DFT-PBE gives monoclinic Cs₃Na₂TiAs₃ (C2/m, No. 12) a net spin moment of 0.00 μB per atom.

r2SCAN+rVV10 gives monoclinic PbSnMo₂S₆ (Pc, No. 7) a net spin moment of 0.00 μB per atom.

r2SCAN+U predicts that rhombohedral Ni₃Co₂MnO₈ (R3̄m, No. 166) has a net spin moment of 0.07 μB per atom.

DFT-r2SCAN predicts that hexagonal SrPtP (P6̄m2, No. 187) has a net spin moment of 0.00 μB per atom.

DFT-r2SCAN gives orthorhombic Ti₃Mn₂Si₃ (Cmcm, No. 63) a net spin moment of 0.00 μB per atom.

DFT-r2SCAN gives tetragonal ZrFe₄As₂ (P4₂/mnm, No. 136) a net spin moment of 1.41 μB per atom.

r2SCAN+rVV10 predicts that Sr(N3)2 (Fddd) has a net spin moment of 0.00 μB per atom.

r2SCAN+rVV10 predicts that monoclinic Cs₃Zn₄Sb₅O₁₈ (C2, No. 5) has a net spin moment of 0.00 μB per atom.

DFT-r2SCAN gives hexagonal Gd₂ScH₃S₃ (P6̄2m, No. 189) a net spin moment of 0.00 μB per atom.

r2SCAN+U predicts that SrMn2UO6 (Fm-3m) has a net spin moment of 0.00 μB per atom.

HSEsol predicts that CsHgSb (P63/mmc) has a net spin moment of 0.00 μB per atom.

r2SCAN+U gives MnGaO2(OH)2 (Fdd2) a net spin moment of 0.00 μB per atom.

DFT-r2SCAN gives trigonal Rb₂Hg₃F₉ (P3̄m1, No. 164) a net spin moment of 0.00 μB per atom.

vdW-DF-cx predicts that LuAuOSe (Cmme) has a net spin moment of 0.00 μB per atom.

DFT-PBE gives tetragonal Ca₂MgGe₂ (P4/mbm, No. 127) a net spin moment of 0.00 μB per atom.

DFT-r2SCAN predicts that cubic Ca₂HgSn (Fm3̄m, No. 225) has a net spin moment of 0.00 μB per atom.